First-principles data

Compound, Space group, System, Method, Remark, Vacuum work function [eV]
Au2Cu(10-10) slab, "P-62m, No. 189", 19.5-Å-thick slab, vdW-DF3-opt1, -, 5.18
Ru3CoNi2(010) slab, "Cm, No. 8", 7.8-Å-thick slab, DFT (r2SCAN), doubtful, 4.49
NiNb2S4Se2, C2/m, "sheet, 1 layer", HSE06+D3(BJ), doubtful, 5.55
Rh4InSe8(001) slab, "F-43m, No. 216", 15.8-Å-thick slab, hybrid DFT (HSE06), -, 5.66
SrAu5Ga(100) slab, "I-4m2, No. 119", 7.1-Å-thick slab, hybrid DFT (HSE06), -, 4.41
Ir3PtGa4(110) slab, "P4/mmm, No. 123", 4.1-Å-thick slab, DFT (r2SCAN), -, 5.00
CaPtGa(11-20) slab, "P-6m2, No. 187", 8.6-Å-thick slab, DFT (PBEsol), -, 3.77
PtAg3(311) slab, "Pm-3m, No. 221", 6.0-Å-thick slab, HSE03, -, 4.34
Hf4C2AsS, P-6m2, "(11-20) surface, 5.0 Å film", DFT (PBEsol), -, 3.76
MgYCu2(110) slab, "Fm-3m, No. 225", 4.6-Å-thick slab, DFT (r2SCAN), -, 3.11
RuFeIr4(110) slab, "Pmmm, No. 47", 6.5-Å-thick slab, HSE03, doubtful, 5.18
FePtNi, -, "(100) slab, slab thickness of about 8 Å, indexed in the ordered cell, Fe atoms nearest the surface replaced with Pd", optB86b-vdW, -, 5.42
TiCuSb, I4/mmm, "(100) surface, 11.6 Å film", hybrid DFT (HSE06), -, 4.37
HfCoAs(100) slab, "Pnma, No. 62", 9.6-Å-thick slab, mBEEF, -, 4.62
LaRuCoB2(100) slab, "I-4m2, No. 119", 9.4-Å-thick slab, DFT (r2SCAN), -, 4.00
Fe3Ni(0001) slab, "R-3m, No. 166", 5.7-Å-thick slab, DFT (r2SCAN), -, 4.00
CrRu3(11-20) slab, "P-6m2, No. 187", 5.3-Å-thick slab, hybrid DFT (HSE06), -, 4.52
CaCu4Zn4, I4/m, "(101) surface, 11.4 Å film", DFT (r2SCAN), -, 4.19
trititanium aluminide(10-11) slab, "P63/mmc, No. 194", 13.5-Å-thick slab, hybrid DFT (HSE06), -, 3.93
Co3GaAl2(110) slab, "P4/mmm, No. 123", 6.0-Å-thick slab, DFT (PBEsol), -, 4.92
Y2ZrZn3(10-10) slab, "P-3m1, No. 164", 8.4-Å-thick slab, MGGAC, -, 3.16
Zr2TiGa2(101) slab, "P4/mbm, No. 127", 6.6-Å-thick slab, DFT (PBEsol), -, 3.84
Ir3Pt(100) slab, "I4/mmm, No. 139", 3.8-Å-thick slab, r2SCAN+SOC, -, 5.68
Ta7Ir6(10-11) slab, "R-3m, No. 166", 4.5-Å-thick slab, HSE03, -, 4.26
IrSbAs, -, "(001) slab, with a thickness of about 9 Å, orientation given in the ordered crystal's own axes", HSE12, -, 4.73
Zr3C2, R-3m, "(11-20) surface, 8.3 Å film", hybrid DFT (HSE06), -, 2.94
VWGe4(110) slab, "C2/m, No. 12", 12.2-Å-thick slab, DFT (PBEsol), -, 4.87
Ti2IrSi2, P4/mbm, "(100) surface, 12.2 Å film", HISS, -, 4.28
Ti2TaNb8(100) slab, "C2/m, No. 12", 11.6-Å-thick slab, hybrid DFT (HSE06), -, 3.46
Ta3Au2(001) slab, "I4/mmm, No. 139", 22.8-Å-thick slab, WC, -, 4.72
NiAl2(100) slab, "Immm, No. 71", 6.2-Å-thick slab, vdW-DF-cx, -, 4.37
Bi2Te3-type In2Te3, R-3m, "sheet, 3 layers", r2SCAN+D3(BJ), -, 5.50